DFT results

r²SCAN gives Nb_W^0 in Mn4WNb [F-43m, cubic] (24-atom cell) an average nearest-neighbor outward relaxation at the defect site of 0.019 Å and a largest displacement magnitude among host-lattice atoms of 0.020 Å.